Computed values

According to r2SCAN+rVV10, BeHfSe3 (Cmc21) has a static dielectric constant of 16.5.
At the r2SCAN+rVV10 level, rhombohedral AgInS2 (R-3m, rhombohedral) shows a static dielectric constant of 22.7.
At the r²SCAN level, LN-type ZnTiO3 shows a static dielectric constant of 33.6. In experiments on ZnTiO3 (R-3), the static permittivity is 19 (microwave dielectric resonator).
At the r²SCAN level, hexagonal LiCdBO3 shows a static dielectric constant of 7.2.
At the r2SCAN+rVV10 level, monoclinic NaBaBO3 (C2/m, monoclinic) shows a static dielectric constant of 9.4.
According to r2SCAN+rVV10, orthorhombic ScTeCl (Pmmn, orthorhombic) has a static dielectric constant of 15.5.
According to r2SCAN+rVV10, tetragonal K2BaBr4 (I-42d, tetragonal) has a static dielectric constant of 7.1.
At the r²SCAN level, Sc2Cr3O12 (Ia-3d) shows a static dielectric constant of 12.9.
At the r²SCAN level, LiSrAlH6 (F-43m) shows a static dielectric constant of 9.6.
According to r²SCAN, monoclinic RbVTeO6 (P2_1, monoclinic) has a static dielectric constant of 22.2.
According to r²SCAN, ice XIc (H2O) has a static dielectric constant of 2.8. As measured, H2O (ice I, P63/mmc) has a static permittivity of 99.
At the r²SCAN level, hexagonal LuPO4 (P6_222, hexagonal) shows a static dielectric constant of 9.9.